trigonal AuNiSn2 (10-10) (space group No. 164); learned potential, on a structure that it relaxed and DFT didn't; C adsorption energy from a machine-learned potential (structure relaxed with the same potential) 3.60 eV; CH3 adsorption energy from relaxation with a machine-learned potential 0.55 eV; adsorption energy difference E_ads(C) − E_ads(CH3) from MLIP relaxations 3.05 eV
tetragonal Ac2AsOsSi (space group No. 129); r2SCAN; density ρ 8.89 g/cc; energy above the convex hull of competing phases 47 meV atom⁻¹; atomization energy per atom 5.58 eV per atom; DOS at EF 0.66 per eV per atom